DFT results

DD-PBE0 on HSE06 geometries predicts that interstitial N in monoclinic ZrO2 (P21/c) (charge +2, spin 1/2, about C1 symmetry, nucleus: Zr with 7 O at 2.04 to 2.46 Å, 3.3 Å from the atom with the most spin) (remark: the isotropic part is numerically unsure by about 3 MHz; the isotropic part lacks core polarization) has an isotropic ⁹¹Zr hyperfine coupling a of -7.12 MHz.
PBEsol on HSE06 geometries predicts that F on O's site next to a vacancy of O in HfZrO4 (Pc) (polar orthorhombic phase, Hf and Zr in alternate (001) planes, charge 0, spin 1/2, on the O site with 2 Hf and 1 Zr at a mean 2.11 Å and the O site with 2 Hf and 2 Zr at a mean 2.19 Å, about C1 symmetry, nucleus: Zr with 6 O at 2.05 to 2.27 Å, 3.53 Å from the atom with the most spin) (remark: hardly checked against measurements for such a metal; much of the isotropic part may be the PAW potential's error; the isotropic part is numerically unsure by about 3 MHz; the orbital term is left out, and may be large; the isotropic part lacks core polarization) has an isotropic ⁹¹Zr hyperfine coupling a of -7.96 MHz.